Crystal & Space group & System & Method & Remark & Migration barrier within the (001) plane [eV] & Activation energy for migration in three dimensions [eV] & Highest saddle-point energy along the Cd diffusion path relative to bulk Cd [eV] \\
\hline
N1 V2 & No. 162 & interstitial cadmium diffusion & r2SCAN meta-GGA & not checked against measurements & 1.92 & 2.79 & 9.47 \\